DFT results

crystal & symmetry & method & bulk modulus [GPa] \\
\hline
Mn$_3$FeC$_4$ & Pmm2 & PBEsol & 278 \\
Ti$_4$IrRh & P4/mmm & PBEsol & 187 \\
ZrPdIn$_5$ & P4/mmm & PET-MAD-S 1.6 (machine-learned potential) & 70 \\
CaScPt2Al & I-4m2 & PBEsol & 104 \\
V$_4$W$_3$Cr & P4/mmm & PBEsol & 256 \\
YWN$_2$ & Pnma & MACE-MPA-0 (machine-learned potential) & 223 \\
Hf$_5$MoN$_6$ & P$\bar{6}$2m & PET-OMat-S (machine-learned potential) & 261 \\
ZnMoO$_4$ & C2/m & PET-OMat-S (machine-learned potential) & 90 \\
Zn$_2$SnGeN$_4$ & Pc & PET-OMat-S+D3(BJ) (machine-learned potential) & 154 \\
BaAu$_3$Bi$_3$ & P6$_3$/m & PBEsol & 52 \\
VPd$_{11}$ & Cmmm & PBEsol & 210 \\
CuBSTe & I2$_1$2$_1$2$_1$ & r2SCAN & 88 \\
SrAu$_2$Cu & R$\bar{3}$m & SevenNet-l3i5 (machine-learned potential) & 61 \\
Cd$_2$Hg$_2$Mg$_3$Zn$_3$Se$_{10}$ & Pm & PET-OMAD-S (machine-learned potential) & 52 \\
Ru$_4$Rh$_3$Co$_5$ & P3m1 & PET-OMat-S (machine-learned potential) & 217 \\
Ba$_8$CuGa$_2$ & C2/m & PBEsol & 15 \\
Co$_4$PtAl$_5$ & P4/mmm & PBEsol & 196 \\
Y$_2$AuCuSi$_2$ & P$\bar{6}$m2 & PBEsol & 105 \\
Ti$_2$PdZn & I4/mmm & PET-MAD-S 1.6 (machine-learned potential) & 128 \\
BaPdInGa & R3m & SevenNet-l3i5 (machine-learned potential) & 47 \\
CoAg$_2$Al$_2$ & R3m & MACE-MPA-0 (machine-learned potential) & 93 \\
LiAgSO4 & I-4 & PBEsol & 49 \\
Sc$_5$ZrRh$_6$ & Cmmm & PET-OMAD-S (machine-learned potential) & 144 \\
TiBi2 & I4/mcm & MACE-MPA-0 (machine-learned potential) & 65 \\
MgSc$_2$Ge$_2$ & P4/mbm & PBEsol & 86 \\
Ta$_4$NiPt & I422 & EAM (force field) & 171 \\
NaAgGa2Te4 & I-4 & MACE-MPA-0 (machine-learned potential) & 28 \\
MgCdSSe & Pmc2$_1$ & PBEsol & 55 \\
Ti5In & P-62m & MACE-MPA-0 (machine-learned potential) & 111 \\
NaInAs & P$\bar{1}$ & HSE06 & 31 \\
Zr$_5$TiBSb$_2$ & Amm2 & PET-OMat-S (machine-learned potential) & 115 \\
AlVO4 & C2/m & PET-MAD-S 1.6 (machine-learned potential) & 162 \\